Within r2SCAN meta-GGA, SnCN<sub>2</sub> (P6<sub>3</sub>/mmc) is found to have a nearest neighbours (C–N) of 1.23 Å and a nearest neighbours (Sn–N) of 2.58 Å.

Within r2SCAN+SOC, K<sub>2</sub>LiRhBr<sub>6</sub> (P-3m1) is found to have a valence spin splitting of 0.00 meV, a valence spin splitting coefficient α of 0.00 eV Å, a conduction spin splitting of 0.00 meV and a conduction spin splitting coefficient α of 0.00 eV Å.

Fe<sub>2</sub>MnAl (P4mm) was studied in r2SCAN meta-GGA, where its site moments (Mn) equals 3.33 μB and its site moments (Al) equals -0.13 μB.

Within r2SCAN meta-GGA, Tl2CeU3O12 (R-3m) is found to have an energy above hull of 72 meV/atom, a cohesive energy of 6.16 eV/atom, a density of 6.67 g/cm³ and a formation energy with spin-orbit coupling of -2.921 eV/atom.

Within r2SCAN meta-GGA, ordered Ba<sub>0.5</sub>Sr<sub>0.5</sub>SeO<sub>3</sub> (R-3) is found to have a gap slope with pressure of 6.5 meV/GPa, a theoretical gap slope with log volume of -0.28 eV, a theoretical least direct gap slope with log volume of -1.12 eV and a hydrostatic bulk modulus of 43.1 GPa.

Within r2SCAN meta-GGA, Be<sub>4</sub>H<sub>7</sub>Br (Pmn2<sub>1</sub>) is found to have a field gradient Vzz (Br) of -22.7 ×10²¹ V/m², a field gradient's asymmetry (Br) of 0.67, a quadrupole coupling size (Br) of 170 MHz and a highest NQR line (Br) of 90.9 MHz.

Within r2SCAN+U shifted to the HSE06 gap, HfVSi<sub>2</sub>O<sub>7</sub> (C2) is found to have an onset of direct absorption at 1 per μm of 3.89 eV, a theoretical onset above band gap of 0.37 eV, an onset of direct absorption at 10 per μm of 4.26 eV, a direct absorption at 589 nm of 0.00 per μm and an efficiency of an ideal solar cell 0.5 μm thick by direct absorption of 0.2 %.

Within r2SCAN meta-GGA, BaAgSn (Imm2) is found to have a formation energy of -0.58 eV/atom.

CoPtSb<sub>6</sub> (C2/m) was studied in r2SCAN+rVV10, where its mean Bader charge (Co) equals -0.18 e, its mean Bader charge (Pt) equals -0.90 e and its mean Bader charge (Sb) equals 0.18 e.

Cs<sub>6</sub>AtBr<sub>5</sub> (C2/m) was studied in r2SCAN+rVV10, where its electrons per atom (filled shells, Cs 5p) equals 6.0, its band centre from the valence band top (filled shells, Cs 5p) equals -6.83 eV, its electrons per atom (filled shells, At 6p) equals 5.7, its band centre from the valence band top (filled shells, At 6p) equals -0.07 eV, its electrons per atom (filled shells, Br 4p) equals 5.8 and its band centre from the valence band top (filled shells, Br 4p) equals -0.81 eV.

Ba<sub>2</sub>Sr<sub>3</sub>Al<sub>9</sub> (R-3m) was studied in r2SCAN meta-GGA, where its mean Bader basin volume (Ba) equals 28.8 Å³, its mean Bader basin volume (Sr) equals 21.2 Å³ and its mean Bader basin volume (Al) equals 27.6 Å³.

AuSn<sub>2</sub>As<sub>3</sub> (Cc) was studied in HSE06 hybrid DFT, where its theoretical band gap with spin-orbit coupling equals 0.00 eV.

Zr<sub>3</sub>Pd<sub>4</sub>Bi<sub>2</sub>Sb<sub>2</sub> (I-42m) was studied in r2SCAN meta-GGA, where its electron mass (in the ab plane) equals 0.27 m_e and its electron mass (along c) equals 0.97 m_e.

Within r2SCAN+rVV10, AuBi (P63/mmc) is found to have an electrons per atom (filled shells, Au 5d) of 9.6, a band centre from the Fermi level (filled shells, Au 5d) of -4.97 eV, an electrons per atom (filled shells, Bi 6s) of 1.9, a band centre from the Fermi level (filled shells, Bi 6s) of -11.12 eV, an electrons per atom (filled shells, Bi 6p) of 3.3 and a band centre from the Fermi level (filled shells, Bi 6p) of -3.36 eV.

CaIrInSn (Cmc2<sub>1</sub>) was studied in r2SCAN meta-GGA, where its electrons per atom (filled shells, Sn 5s) equals 1.4, its band centre from the Fermi level (filled shells, Sn 5s) equals -7.71 eV, its electrons per atom (filled shells, Sn 5p) equals 2.9 and its band centre from the Fermi level (filled shells, Sn 5p) equals -3.20 eV.

Within r2SCAN+rVV10, Rb<sub>3</sub>Al<sub>2</sub>As<sub>3</sub> (P2<sub>1</sub>/m) is found to have a band centre from the valence band top (filled shells, As 4p) of -1.72 eV.

Within r2SCAN meta-GGA, ferroelectric rubidium dihydrogen phosphate is found to have a quadrupole coupling size (H) of 0.131 MHz, a highest NQR line (H) of 0.103 MHz, a field gradient Vzz (P) of -4.01 ×10²¹ V/m² and a field gradient's asymmetry (P) of 0.54.

Within r2SCAN+rVV10, C<sub>12</sub>H<sub>16</sub>K<sub>2</sub>N<sub>12</sub>O<sub>16</sub>Zn (C2/m) is found to have a distance to the next valence band of 0.01 eV.

Within HSE06 hybrid DFT, K<sub>2</sub>B<sub>2</sub>S<sub>5</sub> (Pnma) is found to have a theoretical least direct gap of 3.89 eV and a theoretical band gap with spin-orbit coupling of 3.89 eV.

RuRh<sub>5</sub>Al<sub>6</sub> (Immm) was studied in r2SCAN meta-GGA, where its states at the Fermi level equals 0.15 per eV per atom.

Na<sub>2</sub>Pb<sub>3</sub>Cl<sub>8</sub> (C2/m) was studied in r2SCAN shifted to the HSE06 gap+SOC, where its refractive index at 589 nm (at 4° from a) equals 1.99, its refractive index at 589 nm (along b) equals 2.01 and its refractive index at 589 nm (nearly perpendicular to the ab plane) equals 2.01.

A15 Ti<sub>3</sub>Ir was studied in r2SCAN meta-GGA, where its Curie Weiss temperature equals 98 K.

Within r2SCAN meta-GGA, YAg<sub>5</sub>Ga<sub>7</sub> (Imm2) is found to have a theoretical band gap of 0.00 eV.

Sr<sub>2</sub>TaO<sub>4</sub> (I4/mmm) was studied in r2SCAN meta-GGA, where its magnetic moment equals 0.00 μB/atom.

CaRu<sub>2</sub>GeP (I4mm) was studied in r2SCAN meta-GGA, where its unscreened plasma energy of free electrons equals 3.92 eV, its least unscreened plasma energy over polarisations equals 3.74 eV, its lowest plasmon equals 18.35 eV, its sunlight absorbed by an opaque piece equals 53 %, its daylight through a 10 nm film equals 29 % and its width of hyperbolic range equals 0.00 eV.

ZrMn3 (P1) was studied in r2SCAN meta-GGA, where its mean Bader basin volume (Zr) equals 15.7 Å³ and its mean Bader basin volume (Mn) equals 16.2 Å³.

Within r2SCAN+U, LaMgFeSnO<sub>6</sub> (Pc) is found to have a mean spins with what they induce (Fe) of 5 μB.

Mg5In6Al (Immm) was studied in r2SCAN meta-GGA, where its mean Bader basin volume (Mg) equals 8.1 Å³, its mean Bader basin volume (In) equals 34.3 Å³ and its mean Bader basin volume (Al) equals 23.4 Å³.

Within r2SCAN meta-GGA, PtS (platinum(II) sulfide) (P4<sub>2</sub>/m) is found to have an elastic constant (C16) of -21.6 GPa.

Y<sub>2</sub>Mg<sub>3</sub>Cu (P6<sub>3</sub>/mmc) was studied in r2SCAN meta-GGA, where its resistivity times mean free path along worst axis equals 20.9 ×10⁻¹⁶ Ω m².

Ra<sub>3</sub>As<sub>2</sub>S<sub>8</sub> (P-3m1) was studied in r2SCAN+rVV10, where its volume equals 27.8 Å³/atom.

Rb<sub>2</sub>PtH<sub>6</sub> (Fm-3m) was studied in r2SCAN meta-GGA, where its distance to the next valence band equals 0.00 eV.